Calculated properties

[r2SCAN] Mo2Al3B2 [Cmmm, No. 65], spin-orbit: if heavy: r2SCAN square-wire resistivity ρ (w = 8 nm, T = 300 K, any SOC correction included) = 21.1 micro-ohm cm
[r2SCAN] Li2AcAlS4 [I-42m, No. 121]: shear modulus G = 31 GPa, Young's modulus E = 80 GPa
[r2SCAN] Cs2MoSiN4 [F-43m, No. 216], temperature: 300: r2SCAN Boltzmann-transport lattice thermal conductivity κ_l along the best-conducting direction at 300 K = 7.17 W/m·K, direction-averaged phonon thermal conductivity of the isotopically pure crystal at 300 K from the Boltzmann transport equation with r2SCAN = 7.26 W/m·K, Γ_4ph/Γ_total of heat-carrying phonons at 300 K (r2SCAN, BTE) = 13.1 %, cutoff MFP giving half of the total lattice thermal conductivity at 300 K by the BTE with the r2SCAN meta-GGA = 6.8 nm, κ_L along a at 300 K (BTE, r2SCAN) = 7.17 W/m·K, κ_L along b at 300 K (r2SCAN, phonon BTE) = 7.17 W/m·K
[r2SCAN+U] Na6Fe3(PO4)4 [P-1] (remark: the magnetic order is undecided): maximum local magnetic moment = 3.50 μB, J_s = 0.14 T, E(lowest non-FM order) − E(FM) = -2.7 meV per magnetic atom
[HSE06] InAl2Sb3 [P3m1, No. 156]: calculated lowest direct bandgap = 1.43 eV
[r2SCAN+rVV10] TlNbO2F2 [Cc]: density ρ = 6.05 g/cm³, decomposition energy ΔE_d (compound minus competing phases) = 25 meV/atom, cohesive energy = 5.48 eV atom⁻¹
[Meep, on r2SCAN+rVV10 with the gap of HSE06] Al2BiSb [I-42d]: WGP extinction ratio at 365 nm = 37.3 dB, transmittance of the wire-grid polariser at a wavelength of 365 nm = 55 %
[Boltzmann equation in r2SCAN+U] Ba3CrO5 [P4/ncc, No. 130], temperature: 600: average phonon linewidth-to-frequency ratio at 600 K from the Boltzmann transport equation with r2SCAN+U = 14.9 %
[r2SCAN+rVV10] Sr3NdGe4O12 [Ia-3, No. 206]: density ρ = 5.38 g/cm³, decomposition energy ΔE_d (compound minus competing phases) = 119 meV/atom
[r2SCAN] bixbyite-type bismuth sesquioxide: magnetization M = 0.0 μB per atom
[HSE06] CaPrSiBr [R3m] (remark: 4f levels left out): calculated lowest direct bandgap = 0.97 eV
[r2SCAN] Sr2Te7O16 [P1, No. 1]: density ρ = 5.04 g/cm³, decomposition energy ΔE_d (compound minus competing phases) = 74 meV/atom, cohesive energy = 4.02 eV atom⁻¹
[r2SCAN] aluminium diboride [I4_1/amd, No. 141]: volume = 8 Å³/atom
[r2SCAN+rVV10] manganese monotelluride [P4/nmm, No. 129]: E_form = -0.6 eV atom⁻¹ [expt.: MnTe (NiAs type, P63/mmc): formation enthalpy -111.3 kJ/mol]
[r2SCAN] Cs2HgCdF6 [Fm-3m], (100) surface, another cut: surface energy = 0.5 J/m²
[r2SCAN's bands fitted to HSE06's (with spin-orbit coupling)] Cu2AgSnP7 [P21/m], temperature: 600, bands: hse06, carriers: electrons, doping: 19: E_g of the adopted band structure in HSE06 with spin-orbit interaction = 1.19 eV